Simulation summary

- an O vacancy near the interface of amorphous SiO2 on amorphous InGaZnO4, 3.1 Å into the amorphous InGaZnO4 from interface 2, at a site bonded to 1 Ga + 1 In + 1 Zn: HSE06 (remark: one site in one model; a metastable level; the glass itself may hold the carrier; this method missed its lab check) transition level above valence band of amorphous InGaZnO4 (+1/0) 2.26 eV, transition level below conduction band of amorphous InGaZnO4 (+1/0) 0.36 eV, transition level above valence band of amorphous SiO2 (+1/0) 3.43 eV, transition level below conduction band of amorphous SiO2 (+1/0) 4.04 eV